1. clean (100) surface of silicon with p(2×2) ordering of buckled dimers, intact adsorbed AlHMe2, surface coverage 0.85 nm⁻²: r2SCAN on r2SCAN+rVV10 geometries (remark: at best metastable, as a reacted form is lower) shift of the vacuum level by the adsorbate (relative to the adsorbate-free surface) -0.68 eV
2. HfO2(-111) (monoclinic, hydroxylated, 2.3 terminal OH nm⁻² + 2.3 bridging OH nm⁻²), reacted HI (split into I (on Hf) and H (on O)), surface coverage 0.76 nm⁻²: r2SCAN on r2SCAN+rVV10 geometries (remark: other products may be lower) shift of the vacuum level by the adsorbate (relative to the adsorbate-free surface) 0.43 eV
3. α-cristobalite SiO2(101) with 4.9 single silanols per nm², adsorbed product of the step O-Hf(C5H5)2Cl* + H2O → O-Hf(C5H5)2(OH)* + HCl (earlier: HfCp2Cl2 binds at O-H and loses Cl as HCl), coverage 0.61 per nm²: r2SCAN on r2SCAN+rVV10 geometries (remark: the product may have lower forms) shift of the vacuum level by the adsorbate (relative to the adsorbate-free surface) -0.82 eV
4. amorphous Si3N4 with 4.3 NH2 and 4.3 NH per nm², reacted SiF4 (split into F3Si (on N) and F (on Si)), coverage 0.86 per nm²: r2SCAN on r2SCAN+rVV10 geometries (remark: one small patch, and a learned potential made the glass; the surface is metastable, as it has a lower form; other products may be lower) shift of the vacuum level by the adsorbate (relative to the adsorbate-free surface) 0.93 eV
5. am-Al2O3 with a surface OH concentration of 7.2 per nm², intact adsorbed SiCl4, surface coverage 0.90 nm⁻²: r2SCAN on r2SCAN+rVV10 geometries (remark: one small patch, and a learned potential made the glass; the surface is metastable, as it has a lower form; a bond of the surface opens) shift of the vacuum level by the adsorbate (relative to the adsorbate-free surface) 0.93 eV
6. bare amorphous InGaZnO4, reacted MoO2Cl2 (split into ClMoO2 (on Ga and O) and Cl (on Zn)), coverage 0.86 per nm²: r2SCAN on r2SCAN+rVV10 geometries (remark: one small patch, and a learned potential made the glass; other products may be lower) shift of the vacuum level by the adsorbate (relative to the adsorbate-free surface) -0.03 eV
7. TiO2(101) (anatase, clean surface), adsorbed product of the step MoO2Cl* → MoO2* + Cl* (earlier: MoO2Cl2 dissociates at its bond to Cl), surface coverage 0.86 nm⁻²: r2SCAN on r2SCAN+rVV10 geometries (remark: the product may have lower forms) shift of the vacuum level by the adsorbate (relative to the adsorbate-free surface) 0.83 eV
8. bare InP(110), intact adsorbed acetylacetone (enol), coverage 0.68 per nm²: r2SCAN on r2SCAN+rVV10 geometries shift of the vacuum level by the adsorbate (relative to the adsorbate-free surface) -0.99 eV